DFT results

ScAsSeTe2 [R-3m, rhombohedral] / HSE06+D3(BJ) / calculated smallest direct gap 0.908 eV
CuNi6Fe [P4/mmm, tetragonal] / LDA / lowest optical phonon at the zone centre (negative if imaginary) 160.6 cm⁻¹
Mo5Nb2 [C2/m, monoclinic], +1.5% biaxial strain in the (001) plane / PBEsol / density of states within about 0.2 eV of the Fermi level 0.523 states/eV per atom / energy relative to the unstrained cell 9.641 meV/atom / mean in-plane stress, positive in tension 6.475 GPa
FeSeO [P21/c, monoclinic], +2.4% biaxial strain in the (100) plane / HSE06 / lattice constant a 5.296 Å / lattice constant b 5.363 Å / lattice constant c 5.478 Å / density 6.635 g/cm³ / mean distance to the nearest neighbour 1.910 Å / shortest distance from Se to its first shell of neighbours 1.851 Å
Sn4AuPt2 [R-3m, rhombohedral], +3% biaxial strain in the (0001) plane, other dimensions held / r2SCAN-L / density of states within about 0.2 eV of the Fermi level 0.361 states/eV per atom
corundum-type In2O3 [R-3c], -4.5% uniaxial strain along [1-100] / r²SCAN / energy relative to the unstrained cell 16.88 meV/atom / uniaxial stress, positive in tension -9.096 GPa
Li2IrMg [P4/mmm, tetragonal] / r²SCAN (remark: doubtful) / density of states within about 0.2 eV of the Fermi level 0.432 states/eV per atom / mean Fermi velocity 5.872 10⁵ m/s
Pb4SnS3Se2 [I4/mmm, tetragonal] / r²SCAN / volume 27.4 Å³ per atom